DFT results

Q: What does PBE give for WTeMoO9 (#156) (remark: doubtful: the cell and its end members may not have kept one structure)?
A: The energy of mixing from W2MoO9 and Te2MoO9 in the P-3m1 structure is -25.68 meV/atom.